At the B2GP-PLYP-D3(BJ)//ωB97X-D3(BJ) level, the GeF2 + Br channel of gas-phase GeF2Br dissociation (remark: not checked against measurements) shows a 0 K bond dissociation energy of 1.08 eV.

At the CCSD(T)//ωB97X-D3(BJ) level, the gas-phase dissociation PH2Me → PH2 + CH3 (remark: not checked against measurements) shows a 0 K bond dissociation energy of 2.98 eV.

According to ωB97M-V//ωB97X-D3(BJ), the gas-phase dissociation B(CF3)Cl2 → BCl2 + CF3 (remark: not checked against measurements) has a 0 K bond dissociation energy of 4.41 eV.

According to PBE0-D3(BJ)//ωB97X-D3(BJ), the gas-phase dissociation Rh(MeCp)(C2H4) → Rh(C2H4) + MeCp (remark: not checked against measurements) has a 0 K bond dissociation energy of 3.14 eV.

According to r2SCAN-D4//ωB97X-D3(BJ), the gas-phase dissociation CrO2H2 → Cr(O)H2 + O (remark: not checked against measurements; the double hybrid and the other functionals disagree) has a 0 K bond dissociation energy of 5.46 eV.

According to CCSD(T)//ωB97X-D3(BJ), the IrCl2 + Br channel of gas-phase IrCl2Br dissociation (remark: not checked against measurements) has a 0 K bond dissociation energy of 1.97 eV.

According to r2SCAN-D4//ωB97X-D3(BJ), the gas-phase dissociation SiMe(NHMe) → SiMe + NHMe (remark: not checked against measurements) has a 0 K bond dissociation energy of 4.08 eV.

According to B2GP-PLYP-D3(BJ)//ωB97X-D3(BJ), the dissociation of gaseous (CF3CO)2O into CF3C(O)OCO and CF3 (parent molecule: trifluoroacetic anhydride) (remark: not checked against measurements) has a 0 K bond dissociation energy of 3.65 eV.

At the B2GP-PLYP-D3(BJ)//ωB97X-D3(BJ) level, the gas-phase dissociation TaCl4(dmp) → TaCl4 + dmp (dmp: 3-dimethylaminopropyl) (remark: not checked against measurements) shows a 0 K bond dissociation energy of 3.45 eV.

At the CCSD(T)//ωB97X-D3(BJ) level, the gas-phase dissociation CH2Br2 → CH2Br + Br (remark: not checked against measurements) shows a 0 K bond dissociation energy of 2.71 eV.

At the r2SCAN-D4//ωB97X-D3(BJ) level, the gas-phase dissociation Al(NMe2) → Al + NMe2 (remark: not checked against measurements) shows a 0 K bond dissociation energy of 3.53 eV.

At the CCSD(T)//ωB97X-D3(BJ) level, the Ag(C2H4) + Cl channel of gas-phase AgCl(C2H4) dissociation (remark: not checked against measurements) shows a 0 K bond dissociation energy of 4.21 eV.

According to B2GP-PLYP-D3(BJ)//ωB97X-D3(BJ), the gas-phase dissociation AlMe2(SiH3) → AlMe2 + SiH3 (remark: not checked against measurements) has a 0 K bond dissociation energy of 2.97 eV.

According to PBE0-D3(BJ)//ωB97X-D3(BJ), the gas-phase dissociation ReOF2 → ReOF + F (remark: not checked against measurements) has a 0 K bond dissociation energy of 5.39 eV.

At the CCSD(T)//ωB97X-D3(BJ) level, the gas-phase dissociation Cu(NHMe) → Cu + NHMe (remark: not checked against measurements) shows a 0 K bond dissociation energy of 2.32 eV.

According to B2GP-PLYP-D3(BJ)//ωB97X-D3(BJ), the gas-phase dissociation HfCp2H → HfCp2 + H (remark: not checked against measurements; a ground state's spin is unsure) has a 0 K bond dissociation energy of 3.33 eV.

According to PBE0-D3(BJ)//ωB97X-D3(BJ), the TaOBr + O channel of gas-phase TaO2Br dissociation (remark: not checked against measurements; a ground state's spin is unsure) has a 0 K bond dissociation energy of 6.79 eV.

At the B2GP-PLYP-D3(BJ)//ωB97X-D3(BJ) level, the gas-phase dissociation FeCl(CO)3 → Fe(CO)3 + Cl (remark: not checked against measurements; a ground state's spin is unsure; spin-contaminated) shows a 0 K bond dissociation energy of 3.55 eV.

According to ωB97M-V//ωB97X-D3(BJ), the gas-phase dissociation GaMe3(OMe2) → GaMe3 + Me2O (remark: not checked against measurements) has a 0 K bond dissociation energy of 0.53 eV.

According to PBE0-D3(BJ)//ωB97X-D3(BJ), the gas-phase dissociation ZnCpMe → ZnCp + CH3 (remark: not checked against measurements) has a 0 K bond dissociation energy of 2.97 eV.

According to PBE0-D3(BJ)//ωB97X-D3(BJ), the gas-phase dissociation Rh(CO)(CNMe) → Rh(CNMe) + CO (CNMe: methyl isocyanide) (remark: not checked against measurements) has a 0 K bond dissociation energy of 1.92 eV.

At the r2SCAN-D4//ωB97X-D3(BJ) level, the dissociation of gaseous MnCl(CO) into MnCl and CO (remark: not checked against measurements) shows a 0 K bond dissociation energy of 0.96 eV.

At the r2SCAN-D4//ωB97X-D3(BJ) level, the gas-phase dissociation MoO3 → MoO2 + O (remark: not checked against measurements) shows a 0 K bond dissociation energy of 6.08 eV.

According to PBE0-D3(BJ)//ωB97X-D3(BJ), the gas-phase dissociation V(OH) → V + OH (remark: not checked against measurements; a ground state's spin is unsure) has a 0 K bond dissociation energy of 4.71 eV.